Simulation summary

rhombohedral NiTi(PO₄)₂ (space group R3, rhombohedral) by r2SCAN+U and HSE06 → second-order elastic constant C15 -1.2 GPa
monoclinic Ba₂YF₇ (space group P2₁/c, monoclinic), at 300 K by r2SCAN → force from third-order IFCs as % of that from second-order IFCs at classical thermal displacements 20, 100 × τ_4ph⁻¹/τ_total⁻¹ for heat-carrying modes 11, coherences' conductivity κ_C as a percentage of total lattice thermal conductivity 34